DFT results

[PBE0@PBE] PbCdGeSe4 (I-4, #82): calculated direct band gap = 3.152 eV
[GW (G₀W₀@PBEsol)] I-gold monobromide, [001]–[100] shear strain: +3.6%: calculated direct band gap = 2.347 eV
[DFT-PBEsol] 1T-hafnium disulphide, [1-100]–[0001] shear strain: +2.25%: calculated direct band gap = 1.660 eV
[DFT-PBEsol] BaCaTi2O6 (Fm-3m, #225), in the BaSrTi2O6 lattice: calculated direct band gap = 1.753 eV
[HSE06@PBE] Ca2SrP2O8 (R-3m, #166), uniaxially strained by +3.6% along [0001], zero transverse strain: calculated direct band gap = 7.239 eV
[HSE06@PBE] TlGaTe2 (thallium gallium telluride) (I4/mcm, #140), in the TlInTe2 lattice: calculated direct band gap = 1.192 eV
[GW (G₀W₀@PBE)] Ba2ZrTiO6 (P4mm, #99): calculated direct band gap = 4.074 eV
[GW (G₀W₀@PBE)] 4H-silicon carbide (P63mc, #186), ε_biax = +3.6% in the (0001) plane: calculated direct band gap = 4.042 eV; vs observed: unstrained SiC (3C, F-43m): smallest direct gap = 6.0 eV (298 K)
[HSEsol] Pb4Sn2S4TeSe (Amm2, #38), ε_biax = +1% in the (001) plane: calculated direct band gap = 1.201 eV
[DFT-PBEsol] HfZr2TiO8 (I-4, #82), uniaxially strained by +3% along [001], zero transverse strain: calculated direct band gap = 3.480 eV
[PBE+D3(BJ)] W3MoSe8 (P-6m2, #187), ε_biax = -2% in the (0001) plane: calculated direct band gap = 1.504 eV
[rVV10] GeBi3SbTe7 (P3m1, #156): calculated direct band gap = 0.336 eV